DFT results

| crystal | symmetry | theory | center of gravity of the occupied Rh d-projected DOS [eV] |
|---|---|---|---|
| HfRhSn | P-62m, no. 189 | r²SCAN | -3.24 |
| TiRhAs | Pnma, no. 62 | r²SCAN | -3.14 |
| Ti2VRh3As3 | Imm2 | r²SCAN | -3.76 |
| Rh2TiGa | Fm-3m, no. 225 | r²SCAN | -3.56 |
| WReRh | Ama2, no. 40 | r²SCAN | -3.19 |